DFT results

| Compound | Case | Functional | Remark | ⁶⁷Zn NQCC (C_Q) [MHz] |
|---|---|---|---|---|
| a-InGaZnO4 (cooling rate 3 K/ps) | Zn atom (bonded to 4 O at 1.91 to 2.24 Å), quenched, defect-free, sample ID 3 | LAK on r2SCAN geometries | such values missed their lab check; a learned potential made the glass; the sign means little, as η is near 1 | -32.5 |